Ag5NiSn2 (Pmm2), at 12 GPa; r²SCAN; electronic DOS in a window of about ±0.2 eV centered on the Fermi energy 0.317 states/eV per atom
cubic IrMnCoSi (F-43m); MACE-MPA-0 (machine-learned potential); bulk elastic modulus 227 GPa
monoclinic ordered W0.5Mo0.5O3 (P21), +0.75% uniaxial strain along [100]; r²SCAN; cell length a 3.961 Å; crystal density 5.661 g/cm^3; average nearest-neighbor distance ⟨d_NN⟩ 1.782 Å; smallest first-neighbour distance of tungsten 1.765 Å; maximum first-shell bond length around tungsten 2.202 Å
monoclinic Cd2MnTe3 (Cm), +2% uniaxial strain along [010]; PBEsol (remark: doubtful); directionally averaged hole effective mass (harmonic mean) 0.850 m0
AgCuAl3 (R3m); r²SCAN; theoretical band-gap energy 0.00 eV
NbReS4, 2D sheet; SevenNet-0 (machine-learned potential); ΔE_f -0.68 eV/atom
GeZrBi2Br2, 2D sheet, on the lattice of HfZrBi2Br2; PBE (remark: doubtful); electronic DOS in a window of about ±0.2 eV centered on the Fermi energy 0.536 states/eV per atom
cubic ZrN, +2.25% uniaxial strain along [001], other dimensions held; PBEsol (remark: without LO-TO splitting); highest-frequency Γ mode without LO–TO splitting 498 cm-1